TiIr4Zn2Ga in P4/mmm, Mg substituting for Ti, 1 in 4
functional: DFT-r2SCAN
unit-cell edge length a: 4.270 Å
lattice parameter c: 6.066 Å
average distance from the dopant site to its 8 nearest neighbors: 2.665 Å
relative variation of the volume per atom: 0.041 %